Crystal  Symmetry  Case  Theory  Result
RbSn4S8  C2/m  at 600 K  r2SCAN+rVV10  median heat-carrier speed in the most thermally conductive direction 2.1 km/s; κ-weighted median phonon lifetime for transport along the most conductive direction 2.2 ps
Al4(P2S6)3  C2  at 600 K  r2SCAN+rVV10  lattice thermal conductivity 3.0 W/mK; lattice thermal conductivity κl in the absence of isotopic disorder 3.0 W/mK; κL at 100 nm grain size 2.2 W/mK; phonon thermal diffusivity 1.5 mm²/s; volumetric heat capacity at constant volume 1.92 MJ/(m³ K); heat-capacity-weighted anharmonic phonon linewidth as a percentage of frequency 3.1